DFT results

compound	symmetry	theory	result
FeCo5Ge3	P63/mcm, No. 193	DFT (r2SCAN)	bulk modulus B0 188 GPa
(H3O)8HgSn3Cl24·32H2O	P-1, No. 2	r2SCAN+rVV10	theoretical bandgap energy 0.66 eV